DFT results

When a Co dopant on a Ni site (site 1 of 2) in BaHfNi$_{4}$Al$_{6}$ (#191) (1 of 12 replaced) is calculated with PBEsol, the density of states within about 0.4 eV of the Fermi energy is 0.634 states/eV per atom, the net spin magnetic moment per cell is 0.001 μ_B, the highest spin moment of any atom is 0.000 μ_B and the spin polarization near the Fermi level is -1.62 %.

When an I dopant on a Se site (site 3 of 3) in a sheet of W$_{2}$MoS$_{3}$Se$_{3}$ (with 11.1% iodine) is calculated with PBE0@PBE (remark: doubtful), the valence band maximum below the vacuum level is 4.69 eV.

When SrFe$_{2}$As$_{2}$ (#139) is calculated with PBE (remark: doubtful), the heat of formation is -0.54 eV per atom.

When a sheet of InGaSe2 (R3m) (2 layers) is calculated with r2SCAN+D4 (remark: doubtful), the electron affinity χ is 4.59 eV.

We ran PBE on the (100) surface of CaNi2P2 (I4/mmm) (7.7 Å film) and found that its density of states within about 0.2 eV of the Fermi energy is 0.502 states/eV per atom.

We ran PBEsol on a (001) film of Hf3C2N (about 14 Å thick, with P for the outermost C) and found that its vacuum work function is 4.56 eV.

When In$_{5}$GaP$_{6}$ (#157) is calculated with PET-OMAD-S (machine-learned potential), the heat of formation is -0.23 eV per atom.

When the (010) face of Hf$_{4}$CN$_{3}$ (#12) (4.8 Å thick) is calculated with PBE, the average nearest-neighbor distance is 2.217 Å, the geometric slab thickness excluding atomic radii is 3.292 Å and the shortest interatomic distance is 2.199 Å.